| crystal | symmetry | functional | result |
|---|---|---|---|
| Tl2TaF7 | P-4m2 | HSE | theoretical bandgap energy 5.79 eV |
| CeNiC2 | #38 | GGA-PBE | ρ 7.07 g/cm3; E_hull (compound itself excluded from the hull) 4 meV atom⁻¹; E_coh per atom 6.45 eV atom⁻¹; N(E_F) 1.50 per eV per atom |